DFT results

| Crystal | Symmetry | System | Theory | Remark | Substitution energy [eV] |
|---|---|---|---|---|---|
| ordered Cd0.5Hg0.5Te | R3m | Ga(Hg) center, 1 in 7 | r2SCAN meta-GGA | doubtful | 0.01 |
| ordered Mg0.75Zn0.25O | Pm-3m | Li(Zn) center, 1 in 4 | LAK | doubtful: it includes the strain energy of another functional's geometry | 0.03 |
| HfSn3S7Se | Pm | In substituting for Sn (site 3 of 3), 1 in 6 | PET-MAD-S 1.6+D3(BJ) (machine-learned potential) | - | 0.38 |
| ordered Hf0.5Zr0.5N | P-6m2 | P(N) center, 1 in 18 | SevenNet-0 (machine-learned potential) | - | 2.86 |
| BaFe2PAs | I4mm | K substituting for Ba, 1 in 5 | r2SCAN meta-GGA | - | 1.38 |
| alpha-strontium disilicide | - | Bi(Si) center, 1 in 16 | DFT (PBEsol) | - | 0.84 |
| SrCu2As2 | I4/mmm | Au(Cu) center, 1 in 10 | DFT-LDA | doubtful: it includes the strain energy of another functional's geometry | 0.26 |
| ordered InTe0.5Se0.5 | - | Br(Te) center in a sheet, 1 in 9 | DFT (PBEsol) | doubtful | -0.01 |